First-principles data

crystal & theory & remark & log10 of the backward rate constant in s⁻¹ (300 °C, per site at unit coverages) \\
\hline
the reaction SiClI* → SiCl* + I* on Ni-terminated δ-Ni2Si(100) (axes b < a < c) & harmonic transition-state theory on optB88-vdW//rev-vdW-DF2 & the same calculation in rev-vdW-DF2 missed its lab check on barriers; the saddle has no imaginary mode on a rigid slab & 7.0 \\